DFT results

DD-PBE0 on HSE06 geometries run on zinc-blende GaAs [F-43m], Be on Ga's site next to a vacancy of As, charge -1, spin 1/2, about Cs symmetry, nucleus: Ga with 3 As at 2.49 Å, with the most spin (remark: this charge is never the stable one; the isotropic part lacks core polarization) finished: ⁶⁹Ga isotropic hyperfine coupling = 1993 MHz, ⁶⁹Ga anisotropic hyperfine parameter b (A∥ = a + 2b) = 62.5 MHz
PBEsol on HSE06 geometries run on wurtzite GaN [P6₃mc], Fe–Sc defect pair (FeGa–ScGa), charge +1, spin 2, about C1 symmetry, nucleus: Ga with 4 N at 1.92 to 1.98 Å, 3.23 Å from the atom with the most spin (remark: the isotropic part lacks core polarization) finished: ⁶⁹Ga isotropic hyperfine coupling = 16.1 MHz, ⁶⁹Ga anisotropic hyperfine parameter b (A∥ = a + 2b) = 2.29 MHz